Computed values

PBE run on HfNbGe4 (F222), +3% biaxial strain in the (001) plane finished: longest distance from Ge to its first shell of neighbours = 3.459 Å, strain normal to the (001) plane = -1.306 %
PBEsol run on ordered PbSi0.5Ge1.5 (No. 8), uniaxial [001] strain of +3.6% finished: longest distance from Ge to its first shell of neighbours = 2.744 Å, mean transverse strain = -1.124 %
PBE run on ordered TiGe0.25Si1.75 (No. 5), uniaxial [001] strain of +1.2% finished: longest distance from Ge to its first shell of neighbours = 2.812 Å, mean transverse strain = -0.188 %
PBE run on Ge3Si5 (Cmm2), at 2 GPa finished: longest distance from Ge to its first shell of neighbours = 2.444 Å, change in volume = -2.387 %
PBE run on ordered NiSi0.5Ge0.5 (No. 26), uniaxial [010] strain of -0.75% finished: longest distance from Ge to its first shell of neighbours = 2.451 Å, mean transverse strain = 0.179 %
PBE run on ordered Sn0.125Ge0.125Si0.75 (No. 8), +0.8% equibiaxial strain in (010) finished: longest distance from Ge to its first shell of neighbours = 2.466 Å, strain normal to the (010) plane = -0.367 %
PBE run on Si2GeO6 (No. 5), uniaxial [010] strain of +0.5% finished: longest distance from Ge to its first shell of neighbours = 1.747 Å
PBE run on GeTiO3 (Amm2), at 4 GPa finished: longest distance from Ge to its first shell of neighbours = 1.937 Å, change in volume = -4.342 %
r2SCAN run on ordered Sn0.5Ge0.5 (No. 44) finished: longest distance from Ge to its first shell of neighbours = 2.656 Å
PBE run on HfTiGeSi3 (No. 5), -1.6% equibiaxial strain in (010) finished: longest distance from Ge to its first shell of neighbours = 3.332 Å, strain normal to the (010) plane = 0.445 %
PBE run on ordered PtGe0.5Si0.5 (No. 31) finished: longest distance from Ge to its first shell of neighbours = 2.995 Å
PBE run on ordered Ge0.25Si0.75O2 (No. 12), +2.25% equibiaxial strain in (010) finished: longest distance from Ge to its first shell of neighbours = 1.984 Å
r2SCAN run on ordered Ge0.75Si0.25O2 (No. 12), uniaxial [001] strain of -1% finished: longest distance from Ge to its first shell of neighbours = 1.909 Å, mean transverse strain = 0.322 %
PBE run on ordered GeS0.75Se1.25 (No. 5), +2% equibiaxial strain in (001) finished: longest distance from Ge to its first shell of neighbours = 2.405 Å, strain normal to the (001) plane = -0.482 %
PBEsol run on Mg2H2GeO5 (No. 44) finished: longest distance from Ge to its first shell of neighbours = 1.787 Å
PBE run on ordered Si0.5Ge0.5 (No. 53) finished: longest distance from Ge to its first shell of neighbours = 2.484 Å
PBE run on Ge3Si13 (Pm), +1.5% biaxial strain in the (001) plane finished: longest distance from Ge to its first shell of neighbours = 2.449 Å, strain normal to the (001) plane = -0.565 %
LDA run on Ge8Si7C (No. 8), uniaxial [001] strain of -1.6% finished: longest distance from Ge to its first shell of neighbours = 2.439 Å, mean transverse strain = 0.413 %
r2SCAN run on Sn3Si3C2Ge4 (No. 25), +2% equibiaxial strain in (100) finished: longest distance from Ge to its first shell of neighbours = 2.602 Å, strain normal to the (100) plane = -1.431 %
PBEsol run on Pt3Zn3Ge2 (No. 6), -1.6% equibiaxial strain in (001) finished: longest distance from Ge to its first shell of neighbours = 2.698 Å, strain normal to the (001) plane = 2.867 %
rev-vdW-DF2 run on Pb7GeO8 (No. 8), +2% equibiaxial strain in (001) finished: longest distance from Ge to its first shell of neighbours = 1.946 Å, strain normal to the (001) plane = -1.960 %
PBE run on CuCo2Ge2 (No. 51) finished: longest distance from Ge to its first shell of neighbours = 2.654 Å
r2SCAN run on SnGeSi (No. 44) finished: longest distance from Ge to its first shell of neighbours = 2.610 Å
PBEsol run on Ge2Bi2Te5 (No. 8), -0.8% equibiaxial strain in (001) finished: longest distance from Ge to its first shell of neighbours = 3.255 Å, strain normal to the (001) plane = 0.398 %